Computed values

DFT (r2SCAN) predicts that trigonal SrSnSeO₆ [P312] has an electron effective mass m* of 0.49 m₀. TASK gives monoclinic Cu₂ZnSiS₃Te [Cm] (remark: doubtful) an electron effective mass m* of 0.30 m₀. DFT (PBEsol) predicts that monoclinic CsK₂RbAu₂P₂ [Pm] has an electron effective mass m* of 0.40 m₀. DFT (PBEsol) predicts that GaB2As2Sb [P3m1] (remark: doubtful) has an electron effective mass m* of 0.16 m₀. rSCAN gives rhombohedral Al₅P₃As₂ [R3m] an electron effective mass m* of 0.32 m₀. optPBE-vdW predicts that rhombohedral magnesium cadmium zinc oxide (MgCd₂Zn₂O₅) [R3m] has an electron effective mass m* of 0.11 m₀. DFT (PBEsol) gives tetragonal barium lead tungsten oxide (BaPbW₂O₈) [I-4m2] an electron effective mass m* of 1.19 m₀. DFT (r2SCAN) gives tetragonal actinium zinc vanadium nitride (AcZn₂VN₄) [I-42m] an electron effective mass m* of 0.94 m₀. GLLB-SC gives tetragonal magnesium lead phosphide (MgPbP₂) [I-42d] an electron effective mass m* of 0.12 m₀. MVS predicts that cubic calcium hafnium sulfide (Ca₆HfS₈) [Fm-3m] has an electron effective mass m* of 0.56 m₀. DFT (r2SCAN) predicts that cubic Ba₂LuAsO₆ [Fm-3m] has an electron effective mass m* of 0.39 m₀. DFT (PBEsol) gives tetragonal HfSi₃C₄ [P-4m2] an electron effective mass m* of 0.38 m₀.